V8CrW (space group C2/m); HSE (remark: doubtful: it relaxed to a cell whose proportions differ from the given one's by over 8%); calculated E_gap 0.0 eV
Zn3Al2O6 (space group R3m); TPSSh; calculated direct band gap 2.706 eV
Ru11Si5 (space group Pm-3m); HISS (remark: doubtful: the cell isn't fully relaxed); magnetic moment 0.4 μB/atom
PbCdSeTe (space group P2/m); PET-OMat-S (machine-learned potential) (remark: without LO-TO splitting); maximum zone-center phonon frequency (no LO-TO splitting) 126 cm^-1
Sc4PtInAlGa (space group R3m); MS-PBEl (remark: doubtful: it includes the strain energy of another functional's geometry); E_f -0.7 eV atom⁻¹
Sc3FeSe6 (space group R-3); r²SCAN; elastic stiffness coefficient c44 24.76 GPa; largest single-site spin moment (m_max) 3.847 Bohr magnetons; Voigt-Reuss-Hill Poisson ratio ν_VRH 0.332; isotropic aggregate V_P 4.610 km/s; transverse acoustic velocity v_T in polycrystalline form 2.314 km/s; Θ_D (elastic) 268.0 K
Au7Ni2In2 (space group Immm); MACE-MPA-0 (machine-learned potential) (remark: without LO-TO splitting); maximum zone-center phonon frequency (no LO-TO splitting) 146 cm^-1
Co2CuAl (space group P4/mmm), constrained to the Ru2CuAl lattice; r2SCAN+SOC; DOS near E_F (about ±0.2 eV) 0.561 states/eV per atom; largest single-site spin moment (m_max) 1.509 Bohr magnetons; largest orbital moment magnitude on any atom 0.070 Bohr magnetons
CsScMnI6 (space group P312); PET-OMat-S (machine-learned potential); E_f -1.2 eV atom⁻¹
S (space group P3221), +4.5% biaxial strain parallel to (11-20); LDA; calculated direct band gap 1.768 eV
CaScSeS (space group R3m); BEEF-vdW; DOS near E_F (about ±0.2 eV) 0.509 states/eV per atom; avg. Fermi velocity v_F 4.180 10⁵ m/s
AlSr2NbO6 (space group P4/mmm), ordered P4/mmm structure with 33% unlike-atom pairs; r²SCAN; average volume per atom 12 Å3/atom
CoNiAlSi2 (space group P2/c); EV93; DOS near E_F (about ±0.4 eV) 0.231 states/eV per atom
IrZn7 (space group Fm-3m); r²SCAN; DOS near E_F (about ±0.2 eV) 0.403 states/eV per atom
C28H22O2S4 (space group P21/c), at p = 1 GPa; SCC-DFTB+LJ (tight binding); calculated E_gap 1.3 eV
HfTi2Cu4Si4 (space group Imm2); GGA-PBEsol; DOS near E_F (about ±0.4 eV) 0.510 states/eV per atom
YCo2NiGa4 (space group R-3m), uniaxially strained by -1.5% along [0001]; r²SCAN; average volume per atom 15 Å3/atom
IrSb (space group Fm-3m); GGA-PBEsol; average volume per atom 19 Å3/atom
V4CrRu3 (space group P4/mmm); PET-OMat-S (machine-learned potential); E_f -0.2 eV atom⁻¹
V5RhSi2 (space group P-4m2); r²SCAN; DOS near E_F (about ±0.2 eV) 0.662 states/eV per atom
ZnSnAsP (space group I212121); HSE; calculated direct band gap 1.179 eV; hole effective mass (harmonic mean over directions) 0.152 m₀
Hf3PtSe8 (space group P1), P1 order; BEEF-vdW (remark: doubtful: the gap is so narrow that the bands may be inverted); electron effective mass 0.65 m₀
Ge2Sn3ZnO6 (space group P4mm); RS-DDH; calculated E_gap 1.5 eV
TaMo3 (space group Immm), uniaxially strained by +1% along [001]; EAM (force field); average volume per atom 16 Å3/atom